Zn substituting for Cu in AgCuIn4 (space group Fmmm) (1 in 4) was studied in PBEsol (remark: doubtful: the average over energy may be far from the value at the Fermi level itself, and can even change the other way), where its N(E) within ~0.4 eV of EF equals 0.346 states/eV per atom.
Within r²SCAN+SOC, Mg3Y3IrCuZn (space group P3) is found to have a N(E) within ~0.4 eV of EF of 0.733 states/eV per atom.
AuAgMg₄Ba₂Si₂ (space group Amm2) was studied in r2SCAN, where its N(E) within ~0.4 eV of EF equals 0.406 states/eV per atom and its ΔH_mix relative to BaMg₂AuSi (I4mm) and BaMg₂AgSi (I4mm) equals -0.259 meV per atom.
Within r2SCAN, SnPd₄Ca₂Ge₃ (space group P4̄m2) is found to have a N(E) within ~0.4 eV of EF of 0.459 states/eV per atom.
An Au substitutional on Zn (Au_Zn) in ZnPdY (space group P31m) (1 out of 9) was studied in r2SCAN, where its N(E) within ~0.4 eV of EF equals 0.615 states/eV per atom.
A neutral S vacancy (site 1 of 3) in a sheet of MnNb2S6 (27-atom cell) was studied in PBEsol (remark: not the ground state), where its N(E) within ~0.4 eV of EF equals 0.346 states/eV per atom, its spin polarisation in the vicinity of the Fermi level equals -10.47 %, its M_tot per cell equals 8.591 μ_B and its maximum local spin moment equals 2.924 μ_B.
Within r2SCAN, a neutral Y vacancy in MgYCu4 (space group F-43m) (24-atom cell) is found to have a N(E) within ~0.4 eV of EF of 0.490 states/eV per atom.
Neutral antisite W on the Ta sublattice (W_Ta) in MoW₄Ta₃ (space group R3) (supercell of 32 atoms) was studied in r2SCAN, where its N(E) within ~0.4 eV of EF equals 0.695 states/eV per atom.
Ni₄Ti₃ (space group R3̄) was studied in TM, where its N(E) within ~0.4 eV of EF equals 0.861 states/eV per atom.
NiCo₃Si₈ (space group P4/mmm) was studied in PBEsol, where its N(E) within ~0.4 eV of EF equals 0.280 states/eV per atom.
Within PBEsol, CrCuO₄ (space group Cmcm) is found to have a N(E) within ~0.4 eV of EF of 0.431 states/eV per atom, a spin polarisation in the vicinity of the Fermi level of -46.12 % and a maximum local spin moment of 0.557 μ_B.
A Cd substitutional on In (Cd_In) (site 3 of 3) in GaIn₈Ca₂ (space group Cmmm) (1 out of 24) was studied in LDA, where its N(E) within ~0.4 eV of EF equals 0.469 states/eV per atom.
A neutral Ru vacancy (V_Ru) in ZnCu₂RuSc₄ (space group R3̄m) (supercell of 32 atoms) was studied in r2SCAN, where its N(E) within ~0.4 eV of EF equals 0.693 states/eV per atom.
Ru₅Mn (space group Amm2) was studied in LDA, where its N(E) within ~0.4 eV of EF equals 0.902 states/eV per atom.
Within PBEsol, a Br substitutional on C (Br_C) in GaNb₂C MAX phase (space group P6₃/mmc) (1 out of 8) is found to have a N(E) within ~0.4 eV of EF of 0.461 states/eV per atom.
Within HSE06, a neutral Sn vacancy (V_Sn) in SnIn₅ (space group R32) (supercell of 24 atoms) (remark: doubtful) is found to have a N(E) within ~0.4 eV of EF of 0.483 states/eV per atom.